First-principles data

Formula	Case	Functional	Remark	Initial-state In 1s binding-energy shift (relative to its element's mean in the defect-free film) [eV]	Initial-state In 1s binding-energy shift (relative to the same atom without the defect) [eV]
amorphous InGaZnO4	In atom (bonded to 6 O; 3.76 Å from the defect) at interstitial H (charge +1; as a hydroxyl; nearest metals Ga at 2.4 Å, Ga at 2.5 Å, Zn at 2.7 Å, Ga at 3.0 Å and Ga at 3.1 Å)	r²SCAN	not checked against measurements; a learned potential made the glass; without the cell's charged background, about 0.2 eV higher per unit of positive charge; with the core hole its sign may differ	-0.04	-0.10